{"formula": "tantalum diarsenide", "sg": "C2/m", "xc": "DFT (r2SCAN)", "atomic volume [Å^3/atom]": 18}
{"formula": "BaLuP2O8", "sg": "P-3m1", "case": "P = 4 GPa", "xc": "HSE12s+SOC", "atomic volume [Å^3/atom]": 15}